According to hybrid DFT (HSE06), near-interfacial V_O in an amorphous Hf0.5Zr0.5O2/SiO2 bilayer, both layers amorphous (2.7 Å into the amorphous Hf0.5Zr0.5O2 from interface 1, at a site bonded to 2 Hf + 1 Zr) (remark: one site in one model; shallow levels aren't counted; includes a wider rearrangement of the stack; a lower structure may be missing) has an equilibrium charge state for E_F = E_VBM of a-Hf0.5Zr0.5O2 of 2 e and a stable charge state at the CBM of amorphous Hf0.5Zr0.5O2 of 0.00 e.